First-principles data

We ran r2SCAN+rVV10 on sodium tin selenide (Na2Sn2Se3) (I213) and found that its density is 4.68 g/cc, its energy relative to the most stable decomposition products is 40 meV/atom and its cohesive energy E_c is 3.25 eV/atom. When RbAuBi2 (Cmcm) is calculated with r2SCAN+rVV10, the density is 8.38 g/cc, the energy relative to the most stable decomposition products is 105 meV/atom, the cohesive energy E_c is 2.62 eV/atom and the total DOS at the Fermi energy is 0.43 per eV per atom. We ran r²SCAN on yttrium hafnium nitride (Y4HfN4) (I4/m) and found that its density is 6.93 g/cc, its energy relative to the most stable decomposition products is 82 meV/atom, its cohesive energy E_c is 6.35 eV/atom and its total DOS at the Fermi energy is 0.41 per eV per atom. When YZrSn (I4/mmm) is calculated with r2SCAN+rVV10, the density is 6.34 g/cc, the energy relative to the most stable decomposition products is 27 meV/atom, the cohesive energy E_c is 5.30 eV/atom and the total DOS at the Fermi energy is 0.58 per eV per atom. We ran r2SCAN+rVV10 on Nb3SBr7 (P3m1) and found that its density is 5.22 g/cc, its energy relative to the most stable decomposition products is -52 meV/atom and its cohesive energy E_c is 4.27 eV/atom. In the lab, CsSCN (Pnma) shows a density of 2.98 g/cm³ (orthorhombic). We ran r2SCAN+rVV10 on cesium thiocyanate (Pnma) and found that its density is 3.12 g/cc, its energy relative to the most stable decomposition products is 9 meV/atom and its cohesive energy E_c is 4.67 eV/atom. As measured, Y2SiO5 (monoclinic C2/c) has a density of 4.44 g/cm³ (single crystal). We ran r²SCAN on yttrium orthosilicate (C2/c) and found that its density is 4.18 g/cc, its energy relative to the most stable decomposition products is 35 meV/atom and its cohesive energy E_c is 7.01 eV/atom. We ran r2SCAN+rVV10 on indium bismuth selenide (In2BiSe) (I41/amd) and found that its density is 7.85 g/cc, its energy relative to the most stable decomposition products is 44 meV/atom, its cohesive energy E_c is 2.94 eV/atom and its total DOS at the Fermi energy is 0.28 per eV per atom. When magnesium manganese oxide (Mg11Mn2O13) (Immm) is calculated with r2SCAN+U, the density is 3.90 g/cc and the energy relative to the most stable decomposition products is 13 meV/atom. When CdAg2SiO4 (I-4) is calculated with r²SCAN, the density is 6.56 g/cc, the energy relative to the most stable decomposition products is 73 meV/atom and the cohesive energy E_c is 4.32 eV/atom. We ran r²SCAN on the Y-Pt-Ga compound Y2Pt7Ga12 (P-6) and found that its density is 11.14 g/cc, its energy relative to the most stable decomposition products is 33 meV/atom, its cohesive energy E_c is 4.69 eV/atom and its total DOS at the Fermi energy is 0.20 per eV per atom. We ran r2SCAN0 on rubidium lead mercury fluoride (Rb16PbHg7F32) (P4/mmm) and found that its density is 5.17 g/cc and its energy relative to the most stable decomposition products is 13 meV/atom.